Computed values

Formula, Case, Method, Remark, Result
"reaction SiH2(OH)-Si(OH)3 + OH⁻ (Si-Si cleavage, aqueous, Si cluster model)", "extra explicit waters: 3, etchant: 1 M, mechanism: associative", PBE0-D3(BJ)/SMD//B3LYP-D4, this method missed its lab check, largest free energy barrier at 25 °C measured from the reactants or any preceding minimum 62.4 kJ/mol; per-bond log10 TST rate (rate in s⁻¹) for 1 M etchant at T = 25 °C 1.9
aqueous cleavage of the Si-O bond of Si(OH)2-O in the ring Si(OH)2O(Si(OH)2O)2 (a cluster model of strained SiO2) by water (helped by H3PO4), "extra explicit waters: 3, etchant: 1 M, mechanism: associative", LC-ωPBE-D3(BJ)/SMD//B3LYP-D4, this method missed its lab check, largest free energy barrier at 25 °C measured from the reactants or any preceding minimum 68.0 kJ/mol; per-bond log10 TST rate (rate in s⁻¹) for 1 M etchant at T = 25 °C 0.9
acid-hydrolytic rupture of the Si–N linkage of SiF3-NH2 (a molecular model of silicon nitride) by H3O⁺ in aqueous media, "3 extra explicit H2O, [etchant] = 1 M, associative alternative to the lowest pathway found", r2SCAN-D4/SMD//B3LYP-D4, "this method missed its lab check; rough, as a constrained structure stands in for a saddle; a structure keeps a stray imaginary mode; probably too high, as the hydronium must stay beside the bond; ωB97M-V's Si-N barriers are far below those from measured etch rates", largest free energy barrier at 25 °C measured from the reactants or any preceding minimum 57.5 kJ/mol
aqueous cleavage of the Si-H bond of Si(SiH3)(CH3)(OH)-H (a cluster model of silicon with carbon) by water, "competing associative path, not the lowest found, 3 extra explicit waters, pure water", DLPNO-CCSD(T)/CBS//B3LYP-D4 plus ωB97M-V/SMD solvation, this method missed its lab check, largest free energy barrier at 25 °C measured from the reactants or any preceding minimum 134.5 kJ/mol
the aqueous cleavage of the Si-N bond of Si(OH)3-N(CH3)2 (a cluster model of SiCN) by HF, "3 further explicit waters, etchant at 1 mol/L, associative path", ωB97M-V/SMD//B3LYP-D4, this method missed its lab check; ωB97M-V's Si-N barriers are far below those from measured etch rates, largest free energy barrier at 25 °C measured from the reactants or any preceding minimum 18.5 kJ/mol; per-bond log10 TST rate (rate in s⁻¹) for 1 M etchant at T = 25 °C 9.6
the aqueous oxidation of the Si-Ge bond of Si(GeH3)3-GeH3 (a cluster model of SiGe) by peracetic acid, "3 further explicit waters, etchant at 1 mol/L, one-step oxidation", ωB97M-V/SMD//B3LYP-D4, this method missed its lab check; ωB97M-V's barriers for Ge and SiGe are far above those from measured etch rates, "largest free energy barrier at 25 °C measured from the reactants or any preceding minimum 130.2 kJ/mol; per-bond log10 TST rate (rate in s⁻¹) for 1 M etchant at T = 25 °C -10.0; log10 of the bimolecular Eyring rate constant per bond (L mol⁻¹ s⁻¹, 25 °C, dilute limit) -10.0"
aqueous cleavage of the Si-O bond of Si(OCH3)2(CH2OC(O)(C(CH3)(=CH2)))-OCH3 by OH⁻, "extra explicit waters: 3, etchant: 1 M, mechanism: associative", ωB97M-V/SMD//B3LYP-D4, this method missed its lab check, "largest free energy barrier at 25 °C measured from the reactants or any preceding minimum 54.2 kJ/mol; per-bond log10 TST rate (rate in s⁻¹) for 1 M etchant at T = 25 °C 3.3; log10 of the bimolecular Eyring rate constant per bond (L mol⁻¹ s⁻¹, 25 °C, dilute limit) 3.3"
aqueous oxidation of the Si-Si bond of SiH(OH)-SiH2 in the ring SiH(OH)(SiH2)3 (a cluster model of amorphous silicon) by peracetic acid, "3 additional explicit water molecules, 1 M etchant, stepwise oxidation", ωB97M-V/C-PCM//B3LYP-D4, this method missed its lab check, largest free energy barrier at 25 °C measured from the reactants or any preceding minimum 78.0 kJ/mol; per-bond log10 TST rate (rate in s⁻¹) for 1 M etchant at T = 25 °C -0.9